{"formula": "amorphous InGaZnO4", "case": "Ga atom (with a share of the trapped electrons; neighbours O at 1.83, 1.86 and 1.87 Å; nearest metal In at 2.75 Å; 1.43 Å from the defect) at an O vacancy holding one H (charge -1; as H on metal; the missing O was bonded to 1 In, 1 Ga and 1 Zn; nearest metals Ga at 1.4 Å, In at 1.7 Å, Zn at 2.2 Å, Zn at 3.3 Å and In at 3.5 Å)", "xc": "LAK on r²SCAN geometries", "remark": "such values missed their lab check; a learned potential made the glass; metals trap two of the electrons, and in HSE06 such forms are almost never as stable as charge +1", "⁷¹Ga quadrupole coupling C_Q (eQV_zz/h) [MHz]": -11.0, "quadrupolar asymmetry": 0.22}